First-principles data

pair of neutral S and Mo atoms in vacuum, lowest electronic state found, head-on collision, by centre-of-mass energy | scalar-relativistic ωB97M-V (remark: not checked against measurements) | distance of closest approach at 1 eV: 1.659 Å | distance of closest approach at 3 eV: 1.598 Å | distance of closest approach at 10 eV: 1.464 Å | distance of closest approach at 30 eV: 1.277 Å | distance of closest approach at 100 eV: 1.020 Å | distance of closest approach at 300 eV: 0.784 Å
an isolated pair of neutral Ca and Br atoms, lowest electronic state found, head-on collision, by centre-of-mass energy | scalar-relativistic MP2 (remark: not checked against measurements) | distance of closest approach at 1 eV: 1.907 Å | distance of closest approach at 3 eV: 1.825 Å | distance of closest approach at 10 eV: 1.640 Å | distance of closest approach at 30 eV: 1.386 Å | distance of closest approach at 100 eV: 1.062 Å | distance of closest approach at 300 eV: 0.793 Å
pair of neutral Cu and Tc atoms in vacuum, lowest electronic state found, head-on collision, by centre-of-mass energy | scalar-relativistic PBE0 (remark: not checked against measurements) | distance of closest approach at 1000 eV: 0.606 Å | distance of closest approach at 3000 eV: 0.4308 Å
pair of neutral Mo and Ag atoms in vacuum, lowest electronic state found, head-on collision, by centre-of-mass energy | scalar-relativistic Hartree-Fock (remark: not checked against measurements) | distance of closest approach at 1000 eV: 0.694 Å | distance of closest approach at 3000 eV: 0.4916 Å
pair of neutral Rh and Re atoms in vacuum, lowest electronic state found, head-on collision, by centre-of-mass energy | scalar-relativistic PBE0 (remark: not checked against measurements) | distance of closest approach at 300 eV: 0.951 Å | distance of closest approach at 1000 eV: 0.725 Å | distance of closest approach at 3000 eV: 0.533 Å
pair of neutral Nb and Ir atoms in vacuum, lowest electronic state found, head-on collision, by centre-of-mass energy | scalar-relativistic PBE0 (remark: not checked against measurements) | distance of closest approach at 300 eV: 0.948 Å | distance of closest approach at 1000 eV: 0.719 Å | distance of closest approach at 3000 eV: 0.527 Å
isolated Tl⁰–Tl⁰ atom pair, lowest electronic state found, head-on collision, by centre-of-mass energy | scalar-relativistic CCSD(T) (remark: not checked against measurements) | distance of closest approach at 300 eV: 1.076 Å
pair of neutral H and Sc atoms in vacuum, lowest electronic state found, head-on collision, by centre-of-mass energy | scalar-relativistic MP2 (remark: not checked against measurements) | distance of closest approach at 1 eV: 1.186 Å | distance of closest approach at 3 eV: 1.080 Å | distance of closest approach at 10 eV: 0.876 Å | distance of closest approach at 30 eV: 0.653 Å | distance of closest approach at 100 eV: 0.4403 Å | distance of closest approach at 300 eV: 0.2758 Å
pair of neutral Sr and Nb atoms in vacuum, lowest electronic state found, head-on collision, by centre-of-mass energy | scalar-relativistic Hartree-Fock (remark: not checked against measurements) | distance of closest approach at 1000 eV: 0.649 Å | distance of closest approach at 3000 eV: 0.4644 Å
pair of neutral Cl and Rh atoms in vacuum, lowest electronic state found, head-on collision, by centre-of-mass energy | scalar-relativistic PBE0 (remark: not checked against measurements) | distance of closest approach at 1 eV: 1.669 Å | distance of closest approach at 3 eV: 1.599 Å | distance of closest approach at 10 eV: 1.450 Å | distance of closest approach at 30 eV: 1.252 Å | distance of closest approach at 100 eV: 1.008 Å | distance of closest approach at 300 eV: 0.793 Å
pair of neutral Mn and Pd atoms in vacuum, lowest electronic state found, head-on collision, by centre-of-mass energy | scalar-relativistic r2SCAN (remark: not checked against measurements) | distance of closest approach at 1000 eV: 0.602 Å | distance of closest approach at 3000 eV: 0.4227 Å
pair of neutral Li and Ag atoms in vacuum, lowest electronic state found, head-on collision, by centre-of-mass energy | scalar-relativistic Hartree-Fock (remark: not checked against measurements) | distance of closest approach at 1000 eV: 0.3258 Å | distance of closest approach at 3000 eV: 0.1928 Å
an isolated pair of neutral Si and Zn atoms, lowest electronic state found, head-on collision, by centre-of-mass energy | scalar-relativistic r2SCAN (remark: not checked against measurements) | distance of closest approach at 1000 eV: 0.4664 Å | distance of closest approach at 3000 eV: 0.3115 Å
pair of neutral Ar and Sb atoms in vacuum, lowest electronic state found, head-on collision, by centre-of-mass energy | scalar-relativistic Hartree-Fock (remark: not checked against measurements) | distance of closest approach at 1000 eV: 0.597 Å | distance of closest approach at 3000 eV: 0.4018 Å
pair of neutral Cs and Ir atoms in vacuum, lowest electronic state found, head-on collision, by centre-of-mass energy | scalar-relativistic LDA (remark: not checked against measurements) | distance of closest approach at 300 eV: 1.020 Å | distance of closest approach at 1000 eV: 0.768 Å | distance of closest approach at 3000 eV: 0.566 Å
pair of neutral Se and Ru atoms in vacuum, lowest electronic state found, head-on collision, by centre-of-mass energy | scalar-relativistic Hartree-Fock (remark: not checked against measurements) | distance of closest approach at 1000 eV: 0.633 Å | distance of closest approach at 3000 eV: 0.4577 Å
pair of neutral Hg and Tl atoms in vacuum, lowest electronic state found, head-on collision, by centre-of-mass energy | scalar-relativistic ωB97M-V (remark: not checked against measurements; lacks spin-orbit coupling, which matters here) | distance of closest approach at 1 eV: 2.377 Å | distance of closest approach at 3 eV: 2.158 Å | distance of closest approach at 10 eV: 1.886 Å | distance of closest approach at 30 eV: 1.625 Å | distance of closest approach at 100 eV: 1.334 Å
pair of neutral B and Bi atoms in vacuum, lowest electronic state found, head-on collision, by centre-of-mass energy | scalar-relativistic PBE0 (remark: not checked against measurements; lacks spin-orbit coupling, which matters here) | distance of closest approach at 1 eV: 1.646 Å | distance of closest approach at 3 eV: 1.550 Å | distance of closest approach at 10 eV: 1.373 Å | distance of closest approach at 30 eV: 1.150 Å | distance of closest approach at 100 eV: 0.881 Å
pair of neutral Si and Nb atoms in vacuum, lowest electronic state found, head-on collision, by centre-of-mass energy | scalar-relativistic ωB97M-V (remark: not checked against measurements) | distance of closest approach at 1 eV: 1.750 Å | distance of closest approach at 3 eV: 1.666 Å | distance of closest approach at 10 eV: 1.497 Å | distance of closest approach at 30 eV: 1.277 Å | distance of closest approach at 100 eV: 1.015 Å | distance of closest approach at 300 eV: 0.757 Å
pair of neutral As and Ta atoms in vacuum, lowest electronic state found, head-on collision, by centre-of-mass energy | scalar-relativistic LDA (remark: not checked against measurements; lacks spin-orbit coupling, which matters here) | distance of closest approach at 1 eV: 1.735 Å | distance of closest approach at 3 eV: 1.688 Å | distance of closest approach at 10 eV: 1.572 Å | distance of closest approach at 30 eV: 1.385 Å | distance of closest approach at 100 eV: 1.128 Å
pair of neutral Li and Pt atoms in vacuum, lowest electronic state found, head-on collision, by centre-of-mass energy | scalar-relativistic Hartree-Fock (remark: not checked against measurements) | distance of closest approach at 300 eV: 0.540 Å | distance of closest approach at 1000 eV: 0.3556 Å | distance of closest approach at 3000 eV: 0.2225 Å
pair of neutral Be and Co atoms in vacuum, lowest electronic state found, head-on collision, by centre-of-mass energy | scalar-relativistic LDA (remark: not checked against measurements) | distance of closest approach at 1000 eV: 0.2892 Å | distance of closest approach at 3000 eV: 0.1748 Å
pair of neutral Br and Tl atoms in vacuum, lowest electronic state found, head-on collision, by centre-of-mass energy | scalar-relativistic Hartree-Fock (remark: not checked against measurements) | distance of closest approach at 300 eV: 0.960 Å | distance of closest approach at 1000 eV: 0.711 Å | distance of closest approach at 3000 eV: 0.518 Å
pair of neutral Cd and Te atoms in vacuum, lowest electronic state found, head-on collision, by centre-of-mass energy | scalar-relativistic Hartree-Fock (remark: not checked against measurements) | distance of closest approach at 1000 eV: 0.730 Å | distance of closest approach at 3000 eV: 0.527 Å